Relaxed structures from a DFT study of SiH2 adsorbed on Ni-terminated δ-Ni2Si(100) (axes b < a < c) precovered with 13.4 Si per nm²

They can include metastable forms and reference structures, such as a clean host or a free molecule. Learned potentials proposed many of the starting structures, and made any amorphous part.

A slab (H2Ni48Si39), relaxed in rev-vdW-DF2 with the first 32 atoms held:
89
Lattice="10.2355 0 0 -0.551 10.2207 0 0 0 25" pbc="T T F"
Ni 0.311 1.679 6
Ni 7.85 4.234 6
Ni 5.154 6.789 6
Ni 2.457 9.344 6
Ni 4.737 0.949 6.646
Ni 2.041 3.504 6.646
Ni 9.58 6.059 6.646
Ni 6.883 8.614 6.646
Si 9.008 0.055 6.872
Si 6.311 2.61 6.872
Si 3.615 5.165 6.872
Si 0.918 7.72 6.872
Si 2.542 1.332 7.232
Si -0.155 3.887 7.232
Si 7.384 6.443 7.232
Si 4.687 8.998 7.232
Ni 8.507 2.226 7.459
Ni 5.81 4.782 7.459
Ni 3.114 7.337 7.459
Ni 0.417 9.892 7.459
Ni 6.777 0.401 8.104
Ni 4.081 2.956 8.104
Ni 1.384 5.511 8.104
Ni 8.923 8.067 8.104
Ni 0.762 2.154 8.508
Ni 8.3 4.709 8.508
Ni 5.604 7.264 8.508
Ni 2.907 9.819 8.508
Ni 9.268 0.329 9.154
Ni 6.571 2.884 9.154
Ni 3.874 5.439 9.154
Ni 1.178 7.994 9.154
Si 5.007 1.223 9.301
Si 2.3 3.784 9.301
Si 9.839 6.335 9.306
Si 7.143 8.893 9.312
Si 8.758 2.509 9.708
Si 6.08 5.056 9.691
Si 3.384 7.607 9.723
Si 0.676 10.175 9.7
Ni 2.814 1.619 9.892
Ni 0.094 4.164 9.923
Ni 7.646 6.719 9.918
Ni 4.95 9.273 9.927
Ni 7.261 0.905 10.644
Ni 1.864 5.975 10.601
Ni 4.579 3.482 10.669
Ni 9.372 8.594 10.652
Ni 2.402 9.315 11.049
Ni 0.23 1.613 11.069
Ni 7.761 4.163 11.13
Ni 5.106 6.67 11.107
Ni 4.715 0.926 11.575
Ni 2.013 3.461 11.57
Ni 9.515 6.088 11.594
Ni 6.863 8.568 11.582
Si 0.883 7.66 11.874
Si 6.256 2.553 12.019
Si 3.557 5.089 12.033
Si 2.513 1.277 12.103
Si 8.381 10.199 12.056
Si 10.015 3.902 12.166
Si 7.298 6.375 12.151
Si 4.664 8.951 12.176
Ni 3.086 7.352 12.495
Ni 8.521 2.228 12.64
Ni 0.428 9.836 12.578
Ni 5.798 4.755 12.781
Ni 1.32 5.468 13.05
Ni 6.738 0.337 13.088
Ni 4.015 2.812 13.209
Ni 8.698 7.921 13.3
Si 0.331 1.621 13.548
Si 4.924 6.624 13.939
Si 4.451 0.663 14.03
Si 7.708 4.023 13.985
Si 2.203 9.081 14.017
Si 1.953 3.388 14.057
Si 9.417 5.835 14.08
Si 6.59 8.456 14.126
Si 2.64 6.791 14.733
Si -0.236 9.233 14.682
Si 7.859 1.705 14.84
Si 5.109 4.068 14.886
Si 6.234 0.094 15.495
Si 1.071 5.159 15.479
Si 9.674 0.737 16.089
H 0.49 1.678 16.596
H 9.055 0.063 17.281

A slab (H2Ni48Si39), relaxed in rev-vdW-DF2 with the first 32 atoms held:
89
Lattice="10.2355 0 0 -0.551 10.2207 0 0 0 25" pbc="T T F"
Ni 0.311 1.679 6
Ni 7.85 4.234 6
Ni 5.154 6.789 6
Ni 2.457 9.344 6
Ni 4.737 0.949 6.646
Ni 2.041 3.504 6.646
Ni 9.58 6.059 6.646
Ni 6.883 8.614 6.646
Si 9.008 0.055 6.872
Si 6.311 2.61 6.872
Si 3.615 5.165 6.872
Si 0.918 7.72 6.872
Si 2.542 1.332 7.232
Si -0.155 3.887 7.232
Si 7.384 6.443 7.232
Si 4.687 8.998 7.232
Ni 8.507 2.226 7.459
Ni 5.81 4.782 7.459
Ni 3.114 7.337 7.459
Ni 0.417 9.892 7.459
Ni 6.777 0.401 8.104
Ni 4.081 2.956 8.104
Ni 1.384 5.511 8.104
Ni 8.923 8.067 8.104
Ni 0.762 2.154 8.508
Ni 8.3 4.709 8.508
Ni 5.604 7.264 8.508
Ni 2.907 9.819 8.508
Ni 9.268 0.329 9.154
Ni 6.571 2.884 9.154
Ni 3.874 5.439 9.154
Ni 1.178 7.994 9.154
Si 5.011 1.22 9.294
Si 2.306 3.784 9.298
Si 9.847 6.336 9.298
Si 7.149 8.895 9.324
Si 8.761 2.515 9.698
Si 6.069 5.068 9.694
Si 3.384 7.612 9.69
Si 0.683 10.155 9.728
Ni 2.815 1.607 9.878
Ni 0.117 4.161 9.904
Ni 7.647 6.719 9.913
Ni 4.952 9.263 9.938
Ni 7.241 0.932 10.633
Ni 1.848 6.052 10.648
Ni 9.419 8.537 10.65
Ni 4.582 3.463 10.658
Ni 0.204 1.613 11.073
Ni 7.726 4.152 11.081
Ni 2.379 9.178 11.15
Ni 5.039 6.68 11.171
Ni 4.683 0.913 11.557
Ni 2.019 3.394 11.554
Ni 9.552 5.992 11.562
Ni 6.874 8.522 11.598
Si 3.525 5.074 11.946
Si 8.364 10.209 11.953
Si 2.462 1.193 12.08
Si 6.215 2.529 12.064
Si 10.03 3.798 12.127
Si 7.35 6.324 12.135
Si 0.838 7.616 12.114
Si 4.627 8.934 12.172
Ni 8.465 2.235 12.629
Ni 0.323 9.882 12.568
Ni 5.807 4.712 12.766
Ni 3.08 7.317 12.826
Ni 6.7 0.299 13.057
Ni 1.331 5.329 13.055
Ni 3.882 2.754 13.181
Ni 8.871 7.875 13.231
Si 5.162 6.744 13.69
Si 2.249 9.219 13.849
Si 4.555 0.729 14.043
Si 0.092 1.324 14.024
Si 1.729 3.188 14.049
Si 7.722 4.02 14.012
Si 9.427 5.789 14.032
Si 6.813 8.483 14.094
Si 8.036 1.535 14.744
Si 4.513 4.302 14.72
Si 2.874 6.03 14.722
Si -0.051 9.137 14.801
Si 6.388 0.005 15.506
Si 0.927 5.005 15.523
Si 6.435 4.129 16.049
H 6.796 5.482 16.598
H 6.505 3.125 17.157

A slab (H2Ni48Si39), relaxed in rev-vdW-DF2 with the first 32 atoms held:
89
Lattice="10.2355 0 0 -0.551 10.2207 0 0 0 25" pbc="T T F"
Ni 0.311 1.679 6
Ni 7.85 4.234 6
Ni 5.154 6.789 6
Ni 2.457 9.344 6
Ni 4.737 0.949 6.646
Ni 2.041 3.504 6.646
Ni 9.58 6.059 6.646
Ni 6.883 8.614 6.646
Si 9.008 0.055 6.872
Si 6.311 2.61 6.872
Si 3.615 5.165 6.872
Si 0.918 7.72 6.872
Si 2.542 1.332 7.232
Si -0.155 3.887 7.232
Si 7.384 6.443 7.232
Si 4.687 8.998 7.232
Ni 8.507 2.226 7.459
Ni 5.81 4.782 7.459
Ni 3.114 7.337 7.459
Ni 0.417 9.892 7.459
Ni 6.777 0.401 8.104
Ni 4.081 2.956 8.104
Ni 1.384 5.511 8.104
Ni 8.923 8.067 8.104
Ni 0.762 2.154 8.508
Ni 8.3 4.709 8.508
Ni 5.604 7.264 8.508
Ni 2.907 9.819 8.508
Ni 9.268 0.329 9.154
Ni 6.571 2.884 9.154
Ni 3.874 5.439 9.154
Ni 1.178 7.994 9.154
Si 5.002 1.226 9.318
Si 2.302 3.779 9.329
Si 9.847 6.338 9.302
Si 7.148 8.897 9.313
Si 8.766 2.497 9.702
Si 6.096 5.038 9.702
Si 3.361 7.613 9.742
Si 0.672 10.182 9.691
Ni 2.799 1.605 9.929
Ni 0.089 4.143 9.932
Ni 7.661 6.729 9.893
Ni 4.956 9.277 9.91
Ni 4.599 3.416 10.635
Ni 1.786 5.98 10.563
Ni 7.247 0.945 10.664
Ni 9.44 8.614 10.703
Ni 5.189 6.732 10.981
Ni 2.329 9.299 11.083
Ni 0.177 1.557 11.193
Ni 7.772 4.109 11.151
Ni 4.699 0.89 11.589
Ni 1.985 3.399 11.609
Ni 9.53 6.102 11.565
Ni 6.859 8.563 11.571
Si 3.527 5.042 11.849
Si 8.363 10.207 12.026
Si 6.219 2.542 12.125
Si 7.321 6.359 12.113
Si 0.888 7.694 12.101
Si 2.499 1.204 12.16
Si 9.995 3.89 12.174
Si 4.61 8.924 12.151
Ni 3.154 7.208 12.292
Ni 5.699 4.835 12.582
Ni 8.455 2.274 12.831
Ni 0.432 9.847 12.884
Ni 1.289 5.485 13.007
Ni 6.689 0.281 13.064
Ni 4.01 2.812 13.216
Ni 8.7 7.927 13.239
Si 0.319 1.711 13.685
Si 7.618 4.168 13.871
Si 4.811 6.579 13.949
Si 4.524 0.72 14.08
Si 1.967 3.471 14.096
Si 9.4 5.879 14.067
Si 6.523 8.369 14.066
Si 2.503 7.026 14.53
Si 2.1 9.403 14.536
Si 8.236 0.985 14.705
Si 5.274 4.136 14.79
Si 9.321 9.48 14.799
Si 1.107 5.319 15.448
Si 5.751 10.197 15.538
Si 0.761 9.677 16.453
H 1.186 0.798 17.11
H 0.863 8.604 17.49

A slab (H2Ni48Si39), relaxed in rev-vdW-DF2 with the first 32 atoms held:
89
Lattice="10.2355 0 0 -0.551 10.2207 0 0 0 25" pbc="T T F"
Ni 0.311 1.679 6
Ni 7.85 4.234 6
Ni 5.154 6.789 6
Ni 2.457 9.344 6
Ni 4.737 0.949 6.646
Ni 2.041 3.504 6.646
Ni 9.58 6.059 6.646
Ni 6.883 8.614 6.646
Si 9.008 0.055 6.872
Si 6.311 2.61 6.872
Si 3.615 5.165 6.872
Si 0.918 7.72 6.872
Si 2.542 1.332 7.232
Si -0.155 3.887 7.232
Si 7.384 6.443 7.232
Si 4.687 8.998 7.232
Ni 8.507 2.226 7.459
Ni 5.81 4.782 7.459
Ni 3.114 7.337 7.459
Ni 0.417 9.892 7.459
Ni 6.777 0.401 8.104
Ni 4.081 2.956 8.104
Ni 1.384 5.511 8.104
Ni 8.923 8.067 8.104
Ni 0.762 2.154 8.508
Ni 8.3 4.709 8.508
Ni 5.604 7.264 8.508
Ni 2.907 9.819 8.508
Ni 9.268 0.329 9.154
Ni 6.571 2.884 9.154
Ni 3.874 5.439 9.154
Ni 1.178 7.994 9.154
Si 4.998 1.223 9.291
Si 2.298 3.779 9.288
Si 9.838 6.338 9.31
Si 7.151 8.891 9.328
Si 8.76 2.503 9.732
Si 6.083 5.066 9.685
Si 3.38 7.607 9.729
Si 0.678 10.168 9.703
Ni 2.807 1.613 9.909
Ni 0.098 4.164 9.911
Ni 7.65 6.726 9.925
Ni 4.953 9.271 9.907
Ni 7.243 0.882 10.615
Ni 1.837 6.005 10.605
Ni 4.58 3.474 10.653
Ni 9.4 8.577 10.667
Ni 0.279 1.614 11.052
Ni 7.769 4.209 11.104
Ni 5.126 6.688 11.088
Ni 2.403 9.323 11.055
Ni 2.021 3.471 11.547
Ni 4.717 0.963 11.566
Ni 9.545 6.094 11.597
Ni 6.882 8.573 11.616
Si 6.277 2.558 11.992
Si 3.565 5.105 11.977
Si 0.873 7.687 11.99
Si 8.411 10.208 12.015
Si 2.483 1.277 12.141
Si 4.662 8.986 12.138
Si -0.19 3.881 12.154
Si 7.322 6.388 12.163
Ni 8.541 2.204 12.482
Ni 3.114 7.359 12.465
Ni 0.39 9.867 12.605
Ni 5.795 4.746 12.729
Ni 1.37 5.45 13.046
Ni 6.741 0.327 13.094
Ni 3.917 2.868 13.199
Ni 8.74 7.888 13.344
Si 7.703 3.995 13.903
Si 4.923 6.59 13.911
Si 4.511 0.778 14.012
Si 0.097 1.507 14.044
Si 9.441 5.748 14.025
Si 2.34 9.127 13.964
Si 1.808 3.313 14.062
Si 6.529 8.426 14.117
Si 7.979 1.739 14.734
Si 2.652 6.803 14.708
Si 5.123 4.065 14.845
Si 0.213 9.583 14.93
Si 6.302 0.162 15.483
Si 1.083 5.166 15.469
Si 8.562 8.338 15.624
H 7.995 9.468 16.445
H 8.718 7.185 16.564
